Calculated properties

compound, symmetry, case, functional, remark, result
B2 PdCu, Pm-3m, "(001)-oriented single crystal, current direction [100], completely diffuse boundary scattering at the surfaces", r2SCAN + a Boltzmann size-effect model, not checked against measurements; its bulk resistivity comes from a calculation that missed its lab check, resistivity of a 5 nm wide square wire at 295 K 30.5 micro-ohm cm; resistivity of a 10 nm wide square wire at 295 K 17.8 micro-ohm cm; resistivity of a 20 nm wide square wire at 295 K 11.0 micro-ohm cm
Ni-Ga compound Ni5Ga3, Cmmm, "averaged over crystallographic orientations, no grain boundaries, Fuchs-Sondheimer p = 0, b > a", RPBE + a Boltzmann size-effect model, not checked against measurements; its bulk resistivity comes from a calculation that missed its lab check, resistivity of a 5 nm wide square wire at 295 K 43.9 micro-ohm cm; resistivity of a 10 nm wide square wire at 295 K 29.9 micro-ohm cm; resistivity of a 20 nm wide square wire at 295 K 22.9 micro-ohm cm; resistivity of a 50 nm wide square wire at 295 K 18.8 micro-ohm cm
Mg-Cu compound MgCu2, Fd-3m, "(110)-oriented single crystal, current direction [1-10], completely diffuse boundary scattering at the surfaces", r2SCAN + a Boltzmann size-effect model, not checked against measurements; its bulk resistivity comes from a calculation that missed its lab check, resistivity of a 5 nm wide square wire at 295 K 16.1 micro-ohm cm; resistivity of a 10 nm wide square wire at 295 K 10.6 micro-ohm cm; resistivity of a 20 nm wide square wire at 295 K 7.71 micro-ohm cm
B2 RuAl, Pm-3m, "averaged over orientations, single crystal with fully diffuse surfaces", RPBE + a Boltzmann size-effect model, not checked against measurements; its bulk resistivity comes from a calculation that missed its lab check, resistivity of a 5 nm wide square wire at 295 K 18.9 micro-ohm cm; resistivity of a 10 nm wide square wire at 295 K 12.9 micro-ohm cm; resistivity of a 20 nm wide square wire at 295 K 9.94 micro-ohm cm; resistivity of a 50 nm wide square wire at 295 K 8.25 micro-ohm cm
rhodium phosphide (Rh2P), Fm-3m, "monocrystalline with (001) top facet, current flow in the plane of that facet and normal to [110], zero surface specularity", r2SCAN + a Boltzmann size-effect model, not checked against measurements; its bulk resistivity comes from a calculation that missed its lab check, resistivity of a 5 nm wide square wire at 295 K 23.9 micro-ohm cm; resistivity of a 10 nm wide square wire at 295 K 13.8 micro-ohm cm; resistivity of a 20 nm wide square wire at 295 K 8.67 micro-ohm cm
AuCu3-type YIn3, Pm-3m, "averaged over orientations, single crystal with fully diffuse surfaces", RPBE + a Boltzmann size-effect model, not checked against measurements; its bulk resistivity comes from a calculation that missed its lab check, resistivity of a 5 nm wide square wire at 295 K 38.5 micro-ohm cm; resistivity of a 10 nm wide square wire at 295 K 26.7 micro-ohm cm; resistivity of a 20 nm wide square wire at 295 K 20.7 micro-ohm cm; resistivity of a 50 nm wide square wire at 295 K 17.3 micro-ohm cm
NbPd2, Immm, "averaged over orientations, single crystal with fully diffuse surfaces", PBEsol + a Boltzmann size-effect model, not checked against measurements; its bulk resistivity comes from a calculation that missed its lab check, resistivity of a 5 nm wide square wire at 295 K 33.0 micro-ohm cm; resistivity of a 10 nm wide square wire at 295 K 22.5 micro-ohm cm; resistivity of a 20 nm wide square wire at 295 K 17.3 micro-ohm cm; resistivity of a 50 nm wide square wire at 295 K 14.3 micro-ohm cm
NbRh3, P63/mmc, "(10-10) top surface, current along [0001], single crystal with fully diffuse surfaces", r2SCAN + a Boltzmann size-effect model, not checked against measurements; its bulk resistivity comes from a calculation that missed its lab check, resistivity of a 5 nm wide square wire at 295 K 19.0 micro-ohm cm; resistivity of a 10 nm wide square wire at 295 K 15.0 micro-ohm cm; resistivity of a 20 nm wide square wire at 295 K 12.8 micro-ohm cm
CrB-type NbB, -, "(011)-oriented single crystal, current direction [100], completely diffuse boundary scattering at the surfaces", r2SCAN + a Boltzmann size-effect model, not checked against measurements; its bulk resistivity comes from a calculation that missed its lab check, resistivity of a 5 nm wide square wire at 295 K 61.0 micro-ohm cm; resistivity of a 10 nm wide square wire at 295 K 36.6 micro-ohm cm; resistivity of a 20 nm wide square wire at 295 K 24.2 micro-ohm cm
yttrium gold silicide (YAu2Si2), I4/mmm, "monocrystalline with (101) top facet, current flow in the plane of that facet and normal to [010], zero surface specularity", r2SCAN + a Boltzmann size-effect model, not checked against measurements; its bulk resistivity comes from a calculation that missed its lab check, resistivity of a 5 nm wide square wire at 295 K 46.5 micro-ohm cm; resistivity of a 10 nm wide square wire at 295 K 32.1 micro-ohm cm; resistivity of a 20 nm wide square wire at 295 K 24.8 micro-ohm cm
L10 PtZn, P4/mmm, "orientation-averaged, single crystal, diffuse surface scattering (p = 0)", PBEsol + a Boltzmann size-effect model, not checked against measurements; its bulk resistivity comes from a calculation that missed its lab check, resistivity of a 5 nm wide square wire at 295 K 24.3 micro-ohm cm; resistivity of a 10 nm wide square wire at 295 K 13.9 micro-ohm cm; resistivity of a 20 nm wide square wire at 295 K 8.52 micro-ohm cm; resistivity of a 50 nm wide square wire at 295 K 5.22 micro-ohm cm
lithium nickel nitride (Li5Ni3N3), P-62m, "orientation-averaged, single crystal, diffuse surface scattering (p = 0)", r2SCAN + a Boltzmann size-effect model, not checked against measurements; its bulk resistivity comes from a calculation that missed its lab check, resistivity of a 5 nm wide square wire at 295 K 497 micro-ohm cm; resistivity of a 10 nm wide square wire at 295 K 261 micro-ohm cm; resistivity of a 20 nm wide square wire at 295 K 144 micro-ohm cm; resistivity of a 50 nm wide square wire at 295 K 74.0 micro-ohm cm
rock-salt TiN, Fm-3m, "averaged over orientations, single crystal with fully diffuse surfaces", RPBE + a Boltzmann size-effect model, not checked against measurements; its bulk resistivity comes from a calculation that missed its lab check, resistivity of a 5 nm wide square wire at 295 K 29.9 micro-ohm cm; resistivity of a 10 nm wide square wire at 295 K 23.5 micro-ohm cm; resistivity of a 20 nm wide square wire at 295 K 20.6 micro-ohm cm; resistivity of a 50 nm wide square wire at 295 K 19.0 micro-ohm cm
α′-Ag3In, Pm-3m, "averaged over orientations, single crystal with fully diffuse surfaces", PBEsol + a Boltzmann size-effect model, not checked against measurements; its bulk resistivity comes from a calculation that missed its lab check, resistivity of a 5 nm wide square wire at 295 K 23.0 micro-ohm cm; resistivity of a 10 nm wide square wire at 295 K 14.1 micro-ohm cm; resistivity of a 20 nm wide square wire at 295 K 9.46 micro-ohm cm; resistivity of a 50 nm wide square wire at 295 K 6.70 micro-ohm cm
hcp Ca, P63/mmc, "orientation-averaged, single crystal, diffuse surface scattering (p = 0)", PBEsol + a Boltzmann size-effect model, not checked against measurements, resistivity of a 5 nm wide square wire at 295 K 54.4 micro-ohm cm; resistivity of a 10 nm wide square wire at 295 K 31.8 micro-ohm cm; resistivity of a 20 nm wide square wire at 295 K 20.1 micro-ohm cm; resistivity of a 50 nm wide square wire at 295 K 13.0 micro-ohm cm
β-brass (CuZn), Pm-3m, "(111)-oriented single crystal, current direction [10-1], completely diffuse boundary scattering at the surfaces", r2SCAN + a Boltzmann size-effect model, not checked against measurements; its bulk resistivity comes from a calculation that missed its lab check, resistivity of a 5 nm wide square wire at 295 K 20.4 micro-ohm cm; resistivity of a 10 nm wide square wire at 295 K 11.9 micro-ohm cm; resistivity of a 20 nm wide square wire at 295 K 7.69 micro-ohm cm
lutetium germanide (LuGe2), Cmcm, "(011)-oriented single crystal, current direction [100], completely diffuse boundary scattering at the surfaces", r2SCAN + a Boltzmann size-effect model, not checked against measurements; its bulk resistivity comes from a calculation that missed its lab check, resistivity of a 5 nm wide square wire at 295 K 48.2 micro-ohm cm; resistivity of a 10 nm wide square wire at 295 K 34.4 micro-ohm cm; resistivity of a 20 nm wide square wire at 295 K 27.8 micro-ohm cm
Pt-Cd-Zn compound Pt2CdZn, P4/mmm, "orientation-averaged, single crystal, diffuse surface scattering (p = 0)", r2SCAN + a Boltzmann size-effect model, not checked against measurements; its bulk resistivity comes from a calculation that missed its lab check, resistivity of a 5 nm wide square wire at 295 K 25.9 micro-ohm cm; resistivity of a 10 nm wide square wire at 295 K 14.9 micro-ohm cm; resistivity of a 20 nm wide square wire at 295 K 9.20 micro-ohm cm; resistivity of a 50 nm wide square wire at 295 K 5.69 micro-ohm cm
tetragonal TaNi3, -, "monocrystalline with (001) top facet, current flow in the plane of that facet and normal to [100], zero surface specularity", r2SCAN + a Boltzmann size-effect model, not checked against measurements; its bulk resistivity comes from a calculation that missed its lab check, resistivity of a 5 nm wide square wire at 295 K 24.7 micro-ohm cm; resistivity of a 10 nm wide square wire at 295 K 17.4 micro-ohm cm; resistivity of a 20 nm wide square wire at 295 K 13.2 micro-ohm cm
aluminum boride (AlB2), P6/mmm, "(10-11)-oriented single crystal, current direction [-12-10], completely diffuse boundary scattering at the surfaces", r2SCAN + a Boltzmann size-effect model, not checked against measurements; its bulk resistivity comes from a calculation that missed its lab check, resistivity of a 5 nm wide square wire at 295 K 30.7 micro-ohm cm; resistivity of a 10 nm wide square wire at 295 K 17.4 micro-ohm cm; resistivity of a 20 nm wide square wire at 295 K 10.6 micro-ohm cm
epsilon-Au3In, -, "averaged over crystallographic orientations, no grain boundaries, Fuchs-Sondheimer p = 0, b > a", r2SCAN + a Boltzmann size-effect model, not checked against measurements; its bulk resistivity comes from a calculation that missed its lab check, resistivity of a 5 nm wide square wire at 295 K 29.9 micro-ohm cm; resistivity of a 10 nm wide square wire at 295 K 20.4 micro-ohm cm; resistivity of a 20 nm wide square wire at 295 K 15.6 micro-ohm cm; resistivity of a 50 nm wide square wire at 295 K 12.9 micro-ohm cm
Pt-Cu compound PtCu3, Pm-3m, "orientation-averaged, single crystal, diffuse surface scattering (p = 0)", r2SCAN + a Boltzmann size-effect model, not checked against measurements; its bulk resistivity comes from a calculation that missed its lab check, resistivity of a 5 nm wide square wire at 295 K 21.1 micro-ohm cm; resistivity of a 10 nm wide square wire at 295 K 12.2 micro-ohm cm; resistivity of a 20 nm wide square wire at 295 K 7.67 micro-ohm cm; resistivity of a 50 nm wide square wire at 295 K 4.87 micro-ohm cm
tungsten cobalt boride (W2CoB2), Immm, "monocrystalline with (111) top facet, current flow in the plane of that facet and normal to [1-10], zero surface specularity", r2SCAN + a Boltzmann size-effect model, not checked against measurements; its bulk resistivity comes from a calculation that missed its lab check, resistivity of a 5 nm wide square wire at 295 K 55.0 micro-ohm cm; resistivity of a 10 nm wide square wire at 295 K 38.8 micro-ohm cm; resistivity of a 20 nm wide square wire at 295 K 30.9 micro-ohm cm
CrB-type HfAl, -, "monocrystalline with (100) top facet, current flow in the plane of that facet and normal to [001], zero surface specularity", r2SCAN + a Boltzmann size-effect model, not checked against measurements; its bulk resistivity comes from a calculation that missed its lab check, resistivity of a 5 nm wide square wire at 295 K 90.4 micro-ohm cm; resistivity of a 10 nm wide square wire at 295 K 66.1 micro-ohm cm; resistivity of a 20 nm wide square wire at 295 K 54.2 micro-ohm cm
CaCu5-type LaCu5, P6/mmm, "(11-20) top surface, current in that plane and perpendicular to [0001], single crystal with fully diffuse surfaces", r2SCAN + a Boltzmann size-effect model, not checked against measurements; its bulk resistivity comes from a calculation that missed its lab check; the phonons aren't converged, resistivity of a 5 nm wide square wire at 295 K 60.8 micro-ohm cm; resistivity of a 10 nm wide square wire at 295 K 47.0 micro-ohm cm; resistivity of a 20 nm wide square wire at 295 K 40.0 micro-ohm cm
L12 VRh3, -, "orientation-averaged, single crystal, diffuse surface scattering (p = 0)", r2SCAN + a Boltzmann size-effect model, not checked against measurements; its bulk resistivity comes from a calculation that missed its lab check, resistivity of a 5 nm wide square wire at 295 K 28.6 micro-ohm cm; resistivity of a 10 nm wide square wire at 295 K 19.5 micro-ohm cm; resistivity of a 20 nm wide square wire at 295 K 14.8 micro-ohm cm; resistivity of a 50 nm wide square wire at 295 K 12.0 micro-ohm cm
Li-Ir-Al compound LiIrAl2, Fm-3m, "orientation-averaged, single crystal, diffuse surface scattering (p = 0)", PBEsol + a Boltzmann size-effect model, not checked against measurements; its bulk resistivity comes from a calculation that missed its lab check, resistivity of a 5 nm wide square wire at 295 K 26.2 micro-ohm cm; resistivity of a 10 nm wide square wire at 295 K 17.8 micro-ohm cm; resistivity of a 20 nm wide square wire at 295 K 13.5 micro-ohm cm; resistivity of a 50 nm wide square wire at 295 K 11.0 micro-ohm cm
LuOs2, P63/mmc, "(11-20) top surface, current along [0001], single crystal with fully diffuse surfaces", r2SCAN + a Boltzmann size-effect model, not checked against measurements; its bulk resistivity comes from a calculation that missed its lab check; the mean free path is too short for Boltzmann transport to be reliable, resistivity of a 5 nm wide square wire at 295 K 54.7 micro-ohm cm; resistivity of a 10 nm wide square wire at 295 K 51.3 micro-ohm cm; resistivity of a 20 nm wide square wire at 295 K 49.6 micro-ohm cm
Zr-Al compound Zr4Al3, P6/mmm, "orientation-averaged, single crystal, diffuse surface scattering (p = 0)", RPBE + a Boltzmann size-effect model, not checked against measurements; its bulk resistivity comes from a calculation that missed its lab check, resistivity of a 5 nm wide square wire at 295 K 67.3 micro-ohm cm; resistivity of a 10 nm wide square wire at 295 K 47.3 micro-ohm cm; resistivity of a 20 nm wide square wire at 295 K 37.3 micro-ohm cm; resistivity of a 50 nm wide square wire at 295 K 31.7 micro-ohm cm
CuAuSn, I4/mmm, "averaged over orientations, single crystal with fully diffuse surfaces", PBEsol + a Boltzmann size-effect model, not checked against measurements; its bulk resistivity comes from a calculation that missed its lab check, resistivity of a 5 nm wide square wire at 295 K 34.1 micro-ohm cm; resistivity of a 10 nm wide square wire at 295 K 22.2 micro-ohm cm; resistivity of a 20 nm wide square wire at 295 K 16.3 micro-ohm cm; resistivity of a 50 nm wide square wire at 295 K 12.8 micro-ohm cm
Au-Al compound AuAl, P21/m, "orientation-averaged, single crystal, diffuse surface scattering (p = 0)", r2SCAN + a Boltzmann size-effect model, not checked against measurements; its bulk resistivity comes from a calculation that missed its lab check, resistivity of a 5 nm wide square wire at 295 K 45.2 micro-ohm cm; resistivity of a 10 nm wide square wire at 295 K 29.2 micro-ohm cm; resistivity of a 20 nm wide square wire at 295 K 21.1 micro-ohm cm; resistivity of a 50 nm wide square wire at 295 K 16.4 micro-ohm cm
Ta-Pd compound TaPd2, Immm, "monocrystalline with (101) top facet, current flow in the plane of that facet and normal to [010], zero surface specularity", r2SCAN + a Boltzmann size-effect model, not checked against measurements; its bulk resistivity comes from a calculation that missed its lab check, resistivity of a 5 nm wide square wire at 295 K 76.1 micro-ohm cm; resistivity of a 10 nm wide square wire at 295 K 52.5 micro-ohm cm; resistivity of a 20 nm wide square wire at 295 K 40.1 micro-ohm cm